Calculated properties

crystal, symmetry, system, method, remark, result
Cd5SSeTe3, R3m, -, PET-OMat-S (machine-learned potential), -, elastic constant C44 12.18 GPa; Poisson's ratio (Hill average) 0.336; longitudinal speed of sound in a polycrystal 3.279 km/s; transverse speed of sound in a polycrystal 1.629 km/s; elastic Debye temperature 169.8 K
BiCuSF2, Cmcm, -, r²SCAN, -, hole mass (harmonic mean over directions) 0.794 m_e
BaO4, C2/c, "(100) surface plane, 4.9-Å-thick slab", HSE12s, -, calculated smallest direct gap 0.905 eV
Mg2MnPd3, P-3m1, "(10-10) surface, 11.4 Å film", GGA-PBEsol, not the ground state; doubtful: the result may have an error that comes from the set-up or the analysis, largest spin moment on one atom 4.172 μB